Computed values

monoclinic Al4Ni3 in C2/m, (100) in-plane biaxial strain of -2.4% by DFT (PBEsol) => average volume per atom 14 Å3/atom
hexagonal CoRe6Mo in P-6m2, (11-20) in-plane biaxial strain of +3% by DFT (PBEsol) => a-axis length 5.539 Å, length of lattice vector c 4.533 Å, crystallographic density Dx 18.04 g cm⁻³, average nearest-neighbor distance ⟨dNN⟩ 2.635 Å, min. Mo–1NN distance 2.658 Å, longest center-to-vertex distance in the Mo coordination polyhedron 2.784 Å